First-principles data

Compound	Case	Theory	Remark	O 1s binding energy shift without final-state effects, relative to the O average in the defect-free film [eV]	Initial-state O 1s core-level shift (CLS) from the same atom's binding energy in the pristine structure [eV]
a-In-Zn-O (cation ratio In:Zn = 1:3)	O atom (bonded to 1 In and 3 Zn; 3.79 Å from the defect) at interstitial H (charge -1; as H on metal; nearest metals Zn at 1.6 Å, Zn at 1.8 Å, Zn at 1.8 Å, Zn at 2.5 Å and Zn at 3.3 Å)	DFT-r2SCAN	not checked against measurements; a learned potential made the glass; usually not the lowest form at this charge; without the cell's charged background, about 0.2 eV higher per unit of positive charge; with the core hole its sign may differ	0.20	-0.26
amorphous Ga2O3	O atom (bonded to 3 Ga; 2.34 Å from the defect) at an O vacancy (charge +2; the missing O was bonded to 3 Ga; nearest metals Ga at 2.6 Å, Ga at 2.8 Å, Ga at 2.8 Å, Ga at 3.0 Å and Ga at 3.2 Å)	DFT-r2SCAN	not checked against measurements; a learned potential made the glass; without the cell's charged background, about 0.2 eV higher per unit of positive charge; with the core hole its sign may differ	0.52	0.26
amorphous In-Ga oxide (In:Ga = 3:1)	O atom (bonded to 1 In and 2 Ga; to 2 In and 2 Ga without the defect; 2.57 Å from the defect) at an O vacancy holding one H (charge +1; as H on metal; the missing O was bonded to 1 In and 2 Ga; nearest metals Ga at 1.7 Å, In at 2.2 Å, Ga at 2.4 Å, Ga at 2.7 Å and Ga at 3.5 Å)	DFT-r2SCAN	not checked against measurements; a learned potential made the glass; without the cell's charged background, about 0.2 eV higher per unit of positive charge; with the core hole its sign may differ	0.69	0.23
amorphous InGaZnO4 of low density (5.53 g/cm³)	O atom (bonded to 1 In, 1 Ga and 1 Zn; 3.63 Å from the defect) at an O vacancy holding one H (charge -1; as H on metal; the missing O was bonded to 1 In, 1 Ga and 2 Zn; nearest metals Zn at 1.9 Å, Ga at 1.9 Å, In at 2.3 Å, Zn at 2.4 Å and Ga at 3.5 Å)	DFT-r2SCAN	not checked against measurements; a learned potential made the glass; it may ionize in a larger cell; metals trap two of the electrons, and in HSE06 such forms are almost never as stable as charge +1; without the cell's charged background, about 0.2 eV higher per unit of positive charge; with the core hole its sign may differ	-0.36	-0.12
a-InGaZnO (In:Ga:Zn = 4:2:3)	O atom (bonded to 3 In and 1 Zn; 2.55 Å from the defect) at an O vacancy holding two H (charge 0; as two H on metals; the missing O was bonded to 2 In and 2 Ga; nearest metals Ga at 1.7 Å, Ga at 2.2 Å, In at 2.4 Å, In at 2.4 Å and Zn at 3.6 Å)	DFT-r2SCAN	not checked against measurements; a learned potential made the glass; with the core hole its sign may differ	0.08	0.16
a-InGaZnO (In:Ga:Zn = 1:2:1)	O atom (bonded to 2 Ga and 1 Zn; 3.55 Å from the defect) at an O vacancy (charge +2; the missing O was bonded to 1 In and 2 Ga; nearest metals Ga at 2.0 Å, In at 2.4 Å, Ga at 2.6 Å, Zn at 2.6 Å and In at 3.2 Å)	DFT-r2SCAN	not checked against measurements; a learned potential made the glass; includes a lasting rearrangement of the glass; without the cell's charged background, about 0.2 eV higher per unit of positive charge; with the core hole its sign may differ	0.17	0.05
a-InGaZnO (In:Ga:Zn = 2:1:2)	O atom (bonded to 2 In, 1 Ga and 1 Zn; 3.53 Å from the defect) at an O vacancy (charge 0; the missing O was bonded to 1 In, 1 Ga and 1 Zn; nearest metals Zn at 1.7 Å, In at 1.8 Å, Ga at 2.4 Å, Zn at 2.9 Å and In at 3.2 Å)	DFT-r2SCAN	not checked against measurements; a learned potential made the glass; with the core hole its sign may differ	-0.18	-0.11
a-InGaZnO (In:Ga:Zn = 2:1:1)	O atom (bonded to 2 In and 2 Zn; 3.41 Å from the defect) at interstitial H (charge -1; as H on metal; nearest metals In at 1.8 Å, In at 2.3 Å, Zn at 2.4 Å, Zn at 3.0 Å and Zn at 3.1 Å)	DFT-r2SCAN	not checked against measurements; a learned potential made the glass; usually not the lowest form at this charge; without the cell's charged background, about 0.2 eV higher per unit of positive charge; with the core hole its sign may differ	0.15	-0.03